DFT results

At the r²SCAN level, SrRu2Sn2B in P4/mmm, no. 123 shows an ε_1 at 633 nm of 6.5 and an imaginary dielectric function ε_2(633 nm) of 14. At the r2SCAN shifted to the HSE06 gap level, RbTl2Rh3F12 in R-3m, no. 166 shows a refractive index for 589 nm light polarised normal to the c axis of 1.88 and a refractive index n in the crystallographic c direction at λ = 589 nm of 1.84. According to r²SCAN, L21 Ni2CuSb has a ⟨q_Bader⟩(Ni) of -0.14 e, a ⟨q_Bader⟩(Cu) of 0.10 e and a ⟨q_Bader⟩(Sb) of 0.17 e. At the r²SCAN level, Sr3Ni3Si7 in Amm2, no. 38 shows an ε″ (interband, 3 eV) of 14 and an ε″ (interband, 5 eV) of 8.3. According to r²SCAN, ScNiRuGa in F-43m, no. 216 has a bulk modulus B of 167 GPa. According to r²SCAN, Sr2Ag4Ga3Ge in P-4m2, no. 115 has a width of the hyperbolic frequency range of 0.00 eV and a mean imaginary dielectric constant ε₂ due to interband transitions at wavelengths of 800 to 2500 nm of 43. At the r2SCAN+U level, Mn3OF5 in P1, no. 1 shows an electron DOS effective mass of 4.0 m_e, an electron effective density of states (Nc) at 300 K of 2e+20 per cm³, an energy of the next same-spin conduction band above the lowest conduction band of 0.77 eV, an effective mass of holes of 26 m_e, a hole DOS mass m_dh of 15 m_e and an effective density of states in the valence band at 300 K of 1.5e+21 per cm³. According to r²SCAN, BaNd2O4 in Pnma, no. 62 has a modulus of rigidity (G) of 50.6 GPa, a Young's modulus of 130 GPa, a negative ratio of transverse to axial strain of 0.29, a mass density of 6.76 g/cm^3, a hydrostatic bulk modulus of 97.3 GPa and a universal anisotropy factor A_U of 0.21. According to r²SCAN, potassium sulphite (K2SO3) in P-3m1, no. 164 has a modulus of rigidity (G) of 11.7 GPa, a Young's modulus of 31.5 GPa, a negative ratio of transverse to axial strain of 0.34, a mass density of 2.47 g/cm^3, a hydrostatic bulk modulus of 32.7 GPa and a universal anisotropy factor A_U of 1.4. According to r²SCAN, ScMg3Ni4 in P4/mmm has a mean atoms-in-molecules (AIM) basin volume for Sc of 10.3 Å3, a mean atoms-in-molecules (AIM) basin volume for Mg of 5.5 Å3 and a mean atoms-in-molecules (AIM) basin volume for Ni of 21.9 Å3. According to r²SCAN, Ca3Pd3Ga8 in C2/m has a width of the hyperbolic frequency range of 0.00 eV and a mean imaginary dielectric constant ε₂ due to interband transitions at wavelengths of 800 to 2500 nm of 47. At the r²SCAN level, TiCuSiAs in P4/nmm, no. 129 shows a first-neighbor distance r(Cu–As) of 2.50 angstrom, a distance between nearest copper atoms of 2.50 angstrom, a distance between nearest silicon atoms of 2.50 angstrom and a first-neighbor distance r(Ti–As) of 2.65 angstrom. At the r2SCAN+rVV10 level, FrSnSe3 in P-1, no. 2 shows a mean atoms-in-molecules (AIM) basin volume for Fr of 43.6 Å3, a mean atoms-in-molecules (AIM) basin volume for Sn of 19.1 Å3 and a mean atoms-in-molecules (AIM) basin volume for Se of 36.7 Å3. At the r2SCAN+rVV10 level, Sc2BiSb in P63/mmc, no. 194 shows a first-neighbor distance r(Sc–Sb) of 2.93 angstrom and a first-neighbor distance r(Sc–Bi) of 3.01 angstrom. At the r²SCAN level, Na5Ga3F14 in P21/c, no. 14 shows an energy above the hull (EAH) of 2 meV atom⁻¹, a cohesive energy of the solid of 4.19 eV per atom and a mass density of 3.65 g/cm^3. According to r²SCAN, CaBiGaO5 in C2/c, no. 15 has a first-neighbor distance r(Ga–O) of 1.84 angstrom, a first-neighbor distance r(Bi–O) of 2.07 angstrom and a first-neighbor distance r(Ca–O) of 2.30 angstrom. At the r²SCAN level, NaLi2AgS2 in Ibam, no. 72 shows a mean atoms-in-molecules (AIM) basin volume for Na of 9.4 Å3, a mean atoms-in-molecules (AIM) basin volume for Li of 3.7 Å3, a mean atoms-in-molecules (AIM) basin volume for Ag of 25.8 Å3 and a mean atoms-in-molecules (AIM) basin volume for S of 35.5 Å3. According to r²SCAN, TiPd6Cu5 in Cmmm, no. 65 has a ħω_p (intraband, unscreened) of 4.31 eV, a minimum Drude plasma frequency over polarization directions of 3.81 eV, a plasmonic figure of merit −ε′/ε″ at 633 nm of 0.25, a solar absorptivity of the opaque material of 35 %, a VLT (10 nm film) of 15 % and a width of the hyperbolic frequency range of 0.00 eV. At the HSE level, Rb2KIF6 in P-1 shows a calculated E_g (direct) of 5.04 eV, a calculated SOC-corrected band gap of 4.95 eV and a calculated direct gap E_g,dir with spin-orbit coupling included of 4.97 eV. At the r²SCAN level, cesium fluorosulfate (CsSO3F) in P21/c, no. 14 shows a modulus of rigidity (G) of 8.2 GPa, a Young's modulus of 21.4 GPa, a negative ratio of transverse to axial strain of 0.30, a mass density of 3.43 g/cm^3, a hydrostatic bulk modulus of 17.0 GPa and a universal anisotropy factor A_U of 0.38. According to r2SCAN+U+rVV10, CsMnFeCl6 in P312, no. 149 has a m_e* (∥ ab) of 23 m_e. At the r²SCAN level, Ag3Au2In2 in C2/m, no. 12 shows a reflectivity for light of wavelength 450 nm of 77 %, a reflectivity for light of wavelength 550 nm of 79 %, a reflectivity for light of wavelength 633 nm of 80 % and a reflectivity for light of wavelength 650 nm of 80 %. According to r²SCAN, BaAg(SO4)2 in P-1, no. 2 has an electron band mass of 14.00 m_e. At the r2SCAN + spin-orbit coupling level, K2TlAlF6 in R-3, no. 148 shows a valence-band spin splitting Δ_v of 0.00 meV, a linear-in-k valence-band spin-splitting parameter of 0.00 eV Å, a conduction-band spin splitting Δ_c of 0.00 meV and a spin-splitting parameter α of the conduction band of 0.00 eV Å. According to HSE, K2MnI5 in I4mm has a calculated E_g (direct) of 0.27 eV. According to r2SCAN+rVV10, Rb3PbCe2S6 in C2/m, no. 12 has a 6s-projected local density of states at the Fermi level per eV per lead atom of 0.00, a 6p-projected local density of states at the Fermi level per eV per lead atom of 0.005, a 5d-projected local density of states at the Fermi level per eV per cerium atom of 0.003, a 4f-projected local density of states at the Fermi level per eV per cerium atom of 5.37 and a 3p-projected local density of states at the Fermi level per eV per sulfur atom of 0.004. According to r²SCAN, Co6Pt12Cu in R-3, no. 148 has a plasma frequency of 3.49 eV, an rms band velocity at the Fermi level of 2.89 ×10⁵ m/s, a figure of merit ρ_0λ of 15.0 ×10⁻¹⁶ Ω m², a min. plasma freq. of 3.35 eV, a maximum plasma energy ħω_p of 3.75 eV and a product of resistivity and electron mean free path along the most favourable axis of 13.7 ×10⁻¹⁶ Ω m². At the r2SCAN + spin-orbit coupling level, NaLaOsH6 in F-43m shows an E_g (r2SCAN+SOC) of 2.63 eV. According to r2SCAN+rVV10, orthorhombic cesium calcium iodide has an elastic stiffness constant C11 of 27.5 GPa, an elastic stiffness constant C12 of 12.3 GPa, an elastic stiffness constant C13 of 15.3 GPa, an elastic stiffness constant C22 of 33.2 GPa, an elastic stiffness constant C23 of 13.4 GPa and an elastic stiffness constant C33 of 20.6 GPa. According to r2SCAN+rVV10, C11H17NO9Zn in P1 has a formation energy of -0.65 eV per atom. At the r²SCAN level, Sc3Ni2Ge4 in C2/m shows an ε″ (interband, 3 eV) of 15 and an ε″ (interband, 5 eV) of 11. At the r²SCAN level, Fe2RuGe in F-43m, no. 216 shows a formation energy of -0.11 eV per atom.